Simulation summary

1. ordered In$_{0.5}$Al$_{0.5}$Cl$_{3}$ [C2], 2D slab, 2 layers: PBEsol+D3 ionization energy 7.71 eV
2. ordered LiTe$_{0.5}$S$_{1.5}$(001) [P2$_{1}$/c], 3.8 Å film: GGA-PBEsol ionization energy 5.85 eV